Calculated properties

Crystal	Space group	observed	Method	Remark	E_form [eV/atom]
LaZnSbO	P4/nmm	-	r²SCAN	doubtful: it includes the strain energy of another functional's geometry	-1.97
AlBN₂	Cmm2	-	LDA	doubtful: it includes the strain energy of another functional's geometry	-1.09
LaCuPS	P4/nmm	-	r²SCAN	doubtful: it includes the strain energy of another functional's geometry	-1.17
Cs₂K₃CuO₂Te	P4̄m2	-	MS2	doubtful: it includes the strain energy of another functional's geometry	-1.03
Mn₃SeO₆	R3	-	GGA-PBE	doubtful: it includes the strain energy of another functional's geometry	-1.33
Ca₂IrO₄	Cmce	-	LDA	-	-2.57
TaNbN₂	Imm2	-	LDA	-	-1.50
NbAg	P-6m2	-	SevenNet-0 (machine-learned potential)	-	0.27
Li₂VNbS₆	R3̄	-	GGA-PBEsol	-	-0.88
Ru3Ni2	P-3m1	-	GGA-PBE	-	0.56
GeSi₃C₃Sn	C2	-	SCAN	-	0.26
BaLa₂Ni₂O₇	I4/mmm	-	PBE+U	-	-2.58
Ba3Sn2RuO9	P-3m1	-	GGA-PBE	doubtful: it includes the strain energy of another functional's geometry	-1.98
TiMoCN	R3m	-	r²SCAN	-	-0.86
In2PI	R3m	-	PBE+D3(BJ)	-	-0.16
RhNi2	P-3m1	-	MACE-MPA-0 (machine-learned potential)	-	0.06
VPtS₄	P2/m	-	SevenNet-l3i5 (machine-learned potential)	doubtful: it includes the strain energy of another functional's geometry	-0.50
BAl₅N₅As	P3m1	-	LDA	doubtful: it includes the strain energy of another functional's geometry	-1.31
TaSiC₂	P6₃mc	-	SevenNet-0 (machine-learned potential)	-	-0.12
TaRuO₄	Cmmm	-	LAK	doubtful: it includes the strain energy of another functional's geometry	-2.29
MgHgW2O8	P2	-	GGA-PBE	-	-1.96
Gd₃Ni₇BC	P6₃/mmc	-	PBE+U	-	-0.33
beta-gallium oxide	C2/m	formation enthalpy = -260.3 kcal/mol (β, 298 K)	revPBE	-	-1.65
TiZr₂Se₆	Immm	-	GGA-PBE	-	-0.92